{"formula": "N2O* dissociation into NO* + N* on the Ru(0001) surface at an acac coverage of 2.5 nm⁻²", "case": "1.59 nm² cell, acac: acetylacetonate", "xc": "harmonic transition-state theory on RPBE//rev-vdW-DF2", "log10 of the forward rate constant in s⁻¹ (200 °C)": 13.0, "log10 of the forward rate constant in s⁻¹ (300 °C)": 13.1, "log10 of the forward rate constant in s⁻¹ (400 °C)": 13.1, "log10 of the backward rate constant in s⁻¹ (300 °C, per site at unit coverages)": -4.2, "log10 of the reaction probability per collision from the gas (300 °C, if the layer doesn't block it)": -2.6}
{"formula": "hfac* + H2O* → Hhfac* + OH* on Rh(100)", "case": "Hhfac: hexafluoroacetylacetone (enol), hfac: hexafluoroacetylacetonate", "xc": "harmonic transition-state theory on RPBE//rev-vdW-DF2", "remark": "a lower minimum lies just before the saddle", "log10 of the forward rate constant in s⁻¹ (200 °C, per site at unit coverages)": 8.7, "log10 of the forward rate constant in s⁻¹ (300 °C, per site at unit coverages)": 9.0, "log10 of the forward rate constant in s⁻¹ (400 °C, per site at unit coverages)": 9.2}
{"formula": "reaction Ir(C2H4)2(Cp)* + O* → Ir(C2H4)2* + cyclo[CH(O)CHCHCHCH]* on Ir(100)", "xc": "harmonic transition-state theory on rev-vdW-DF2", "remark": "this method missed its lab check on barriers; the path may rise further; a lower minimum lies just before the saddle; only an estimate, as no saddle converged", "log10 of the forward rate constant in s⁻¹ (200 °C, per site at unit coverages)": 8.8, "log10 of the forward rate constant in s⁻¹ (300 °C, per site at unit coverages)": 9.3, "log10 of the forward rate constant in s⁻¹ (400 °C, per site at unit coverages)": 9.7}
{"formula": "the reaction (CH3)3CNH2* → CH3C(CH2)(CH3)NH2* + H* on Mo(110) precovered with 1.1 PhMe per nm²", "case": "1.75 nm² cell", "xc": "harmonic transition-state theory on RPBE//rev-vdW-DF2", "remark": "may be too fast, as any rise to the separated fragments isn't counted", "log10 of the forward rate constant in s⁻¹ (200 °C)": 3.8, "log10 of the forward rate constant in s⁻¹ (300 °C)": 5.3, "log10 of the forward rate constant in s⁻¹ (400 °C)": 6.3}